Simulation summary

NiSi in Pnma, MnP-type structure, axes b < a < c, in hydrostatic tension by RPBE (remark: not well converged with the k-mesh, so an early peak may not be real; past the first instability in r2SCAN) -> hydrostatic tensile stress (at 8% mean linear strain) 20.6 GPa, hydrostatic tensile stress (at 10% mean linear strain) 21.9 GPa, hydrostatic tensile stress (at 11% mean linear strain) 22.2 GPa, hydrostatic tensile stress (at 12% mean linear strain) 22.0 GPa, hydrostatic tensile stress (at 12.5% mean linear strain) 21.7 GPa, hydrostatic tensile stress (at 13% mean linear strain) 21.0 GPa